First-principles data

At the DFT-PBEsol level, tetragonal BaAgZnGa$_2$ intermetallic (space group I-4m2) shows a bulk modulus K of 57 GPa.

According to optPBE-vdW, tetragonal AgGaSn$_2$ intermetallic (space group P4/mmm) (remark: without LO-TO splitting) has a highest Γ-point phonon frequency of 102 cm-1.

According to PET-OMat-S (machine-learned potential), Sr2K2NiO2Se2 (space group I4/mmm) has a lowest q = 0 optical phonon frequency ν$_{opt}$ (minus sign if imaginary) of 64.49 cm-1.

At the vdW-DF3-opt1 level, Rb4Au4Se2TeS (space group Imm2) shows a reciprocal of the direction-averaged inverse hole effective mass of 0.734 m0.

At the r2SCAN-L level, orthorhombic Ga$_4$AlP$_2$N$_2$Sb (space group Imm2) shows a calculated band gap E$_g$ of 0.00 eV.

According to DFT-r2SCAN, rhombohedral Rh$_2$PtNiAl$_4$ intermetallic (space group R-3m) has a lowest q = 0 optical phonon frequency ν$_{opt}$ (minus sign if imaginary) of 103.8 cm-1.

According to WC, rhombohedral PRhF$_6$ (space group R-3) has a max. atomic spin moment m$_s$ of 1.764 Bohr magnetons.

According to SOGGA11-X, tetragonal beryllium telluride BeTe (space group P4$_2$/mnm) has a calculated band gap E$_g$ of 4.30 eV. In experiments on BeTe (zinc blende, F-43m), the band gap is 2.8 eV (300 K, indirect, optical reflection).